crystal, case, functional, remark, initial-state contribution to the O 1s binding energy shift from the average over O atoms in the defect-free film [eV], initial-state ΔBE(O 1s) vs. the same atom without the defect [eV]
low-density non-crystalline InGaZnO4 (mass density 5.53 g/cm³), "O atom (bonded to 1 In, 1 Ga and 2 Zn; 3.01 Å from the defect) at an O vacancy (charge 0; the missing O was bonded to 2 In, 1 Ga and 1 Zn; nearest metals Ga at 1.4 Å, Zn at 1.6 Å, In at 2.5 Å, In at 2.9 Å and Ga at 3.1 Å)", r2SCAN, not checked against measurements; a learned potential made the glass; with the core hole its sign may differ, 0.44, -0.10